DFT results

Q: What does TASK on r²SCAN geometries give for Mn-doped ZnO (P63mc, 6.25% of Zn sites substituted, 2.6×10²¹ cm⁻³) (periodic array of neutral dopants, at the undoped r2SCAN lattice, no spin-orbit coupling) (remark: not checked against measurements; the valence band edge is ill-defined)?
A: The calculated mean energy of the majority-spin Mn d level in the gap relative to the VBM is 0.64 eV, the calculated onset of the majority-spin Mn d-derived gap states above the VBM is 0.32 eV, the calculated top of the majority-spin Mn d impurity band in the band gap, measured from the valence band maximum is 0.94 eV, the occupation of the Mn d level in the gap, majority spin is 100 % and the localization on Mn of the majority-spin Mn d level in the gap is 62 %.